Q: What does r²SCAN+U+rVV10 give for VLiCl$_4$ (P-1)?
A: The rms displacement along one axis at 298 K (Li) is 0.169 Å, the rms displacement along one axis at 298 K (V) is 0.113 Å and the rms displacement along one axis at 298 K (Cl) is 0.126 Å.

Task: estimate the r²SCAN+U result for 8H-MnBaO$_3$.
Answer: rms displacement along one axis at 298 K (Ba) 0.089 Å, rms displacement along one axis at 298 K (Mn) 0.061 Å and rms displacement along one axis at 298 K (O) 0.081 Å